DFT results

Within a calculation of masses (PBEsol's bands fitted to HSE06's, with spin-orbit coupling only for holes), double perovskite Ba$_2$CaWO$_6$ (space group Fm$\bar{3}$m, cubic) (carriers: both) is found to have a HSE06 electron effective mass along the lightest direction of 0.84 m0, a HSE06 conduction-band effective mass in the heavy-mass direction of 0.84 m0, an electron density-of-states effective mass (HSE06) of 2.16 m0, an assured conduction-band density of states effective mass at the HSE06 level of 2.16 m0, an n-type Fermi surface complexity factor N$_v$*K* from HSE06 of 4.1 and an assured electron complexity factor (HSE06) of 4.1.
Within r2SCAN, Na$_3$Br$_3$(ClO$_2$)$_2$ (space group C2/m, monoclinic) is found to have a total magnetic moment per atom of 0.00 μB/atom.
Within r²SCAN, from the optical spectrum, SnTa$_2$MoS$_6$ (space group P$\bar{6}$m2, hexagonal) (wavelength: 633, thickness: 10) is found to have a ħω_p (Drude) of 3.46 eV.
Li$_5$Cu$_2$Ge$_2$ (space group P$\bar{3}$m1, trigonal) was studied in r2SCAN, where its maximum phonon frequency ω$_{max}$ at the Gamma point (no NAC) equals 429 cm-1, its lowest optical phonon frequency equals 72 cm-1 and its RMS phonon frequency equals 275 cm-1.
Within r2SCAN, TlAlO$_2$ (space group Fd$\bar{3}$m, cubic) is found to have a ΔE$_f$ of -2.27 eV atom⁻¹.
RbIBrCl (space group Pnma) was studied in r2SCAN, where its optical dielectric constant equals 3.75.
MgCrN2 (space group R-3m) was studied in HSE06, where its theoretical bandgap energy equals 0.00 eV.
Within PBEsol, HfIrSi (space group P$\bar{6}$2m, hexagonal) is found to have a total magnetic moment per atom of 0.00 μB/atom.
Ni$_{11}$P$_5$ (space group P1, triclinic) was studied in r2SCAN, where its total magnetic moment per atom equals 0.00 μB/atom.
Within r2SCAN, LiAu$_2$In (space group Fm$\bar{3}$m, cubic) is found to have a ΔE$_f$ of -0.44 eV atom⁻¹.
Within r2SCAN, Li2ZnMo2N4 (space group R3m) is found to have a theoretical minimum vertical gap between the valence and conduction bands of 0.94 eV.
Within r2SCAN, YbMg(CO3)2 (space group R-3) is found to have a K$_0$ of 100 GPa.
Within r2SCAN, I-Cu$_2$WSe$_4$ is found to have a DOS effective mass of electrons m$_{de}$ of 3.627 m0, an effective electron mass m$_n$* in the direction of lowest mass of 1.527 m0, a largest principal value of the conduction-band effective mass tensor of 8.958 m0, a vertical energy gap from the conduction band edge to the next band up of 0.48 eV, a DOS effective mass m$_d$* for holes of 2.709 m0 and a hole effective mass in the lightest direction of 0.606 m0.
Mg$_{0.5}$Zn$_{0.5}$SiO$_3$ orthopyroxene was studied in r2SCAN, where its theoretical minimum vertical gap between the valence and conduction bands equals 4.67 eV.
Within r2SCAN, NaLiTmTl$_5$ (space group P4/mmm, tetragonal) is found to have a D$_{calc}$ of 9.70 g/cm^3, a decomposition energy ΔE$_d$ (compound minus competing phases) of 63 meV/atom and a D(E$_F$) of 0.45 per eV per atom.
Within HSE06, Rb$_5$Ag$_3$Cr$_4$O$_{16}$ (space group P$\bar{3}$m1, trigonal) is found to have a theoretical bandgap energy of 3.63 eV.
Within Boltzmann equation in PET-MAD, on a structure that the potential relaxed and DFT didn't, Cs$_5$TaCu$_2$P$_4$ (space group P2$_1$/c, monoclinic) (temperature: 300) is found to have an average lattice thermal conductivity at 300 K from the Boltzmann transport equation with a machine-learned potential of 0.23 W m-1 K-1, a κ$_L$ along the highest-κ$_L$ direction (BTE, MLIP, 300 K) of 0.35 W m-1 K-1, a κ$_L$ along the lowest-κ direction at 300 K (MLIP, BTE) of 0.16 W m-1 K-1, a max/min LTC anisotropy at 300 K (MLIP-BTE) of 2.14, an average isotopically pure lattice thermal conductivity at 300 K (BTE, machine-learning potential) of 0.24 W m-1 K-1 and a mean ratio of phonon linewidth to phonon frequency at 300 K from the Boltzmann equation with MLIP force constants of 5.9 %.
Within r²SCAN+rVV10, UV2O8 (space group Pban) is found to have a lowest optical phonon frequency of -29 cm-1 and a highest Γ-point phonon frequency including LO–TO splitting of 1035 cm-1.
pyrite-type SiP2 (space group Pa-3) was studied in time-dependent LDA, where its main EELS peak energy (TDDFT) equals 20.2 eV.
NaMnBi (space group P4/nmm, tetragonal) (spins: c) was studied in r²SCAN with spin-orbit coupling, where its signed inversion gap at the r2SCAN level (positive if normal, negative if inverted) equals 0.73 eV.
Within r2SCAN, Y$_2$RhAg (space group P4/mmm, tetragonal) is found to have a total magnetic moment per atom of 0.00 μB/atom.
Within r2SCAN, TiMnFeCo (space group F-43m) is found to have a largest atom-resolved magnetic moment of 3.07 μB, a magnetization of 1.17 T, an abs((N_↑ − N_↓)/(N_↑ + N_↓)) at E$_F$ of 11 % and a FM stabilisation energy against the most favourable competing order of 43.2 meV per magnetic atom.
Within r2SCAN, CaNbO$_3$(OH) (space group P2$_1$, monoclinic) is found to have a piezoelectric d coefficient for hydrostatic loading of 9.9 pC/N, a lowest eigenvalue of the piezoelectric strain tensor d$_{3jk}$ (field along polar axis 3) of -6.0 pC/N, a largest shear piezoelectric strain constant of 134.6 pC/N and a k²_max (thickness-shear mode) of 68.5 %.
Nb2AsN (space group P63/mmc) was studied in r2SCAN, where its D$_{calc}$ equals 8.02 g/cm^3, its decomposition energy ΔE$_d$ (compound minus competing phases) equals 211 meV/atom, its cohesive energy (E$_{coh}$) equals 5.99 eV atom⁻¹ and its D(E$_F$) equals 0.61 per eV per atom.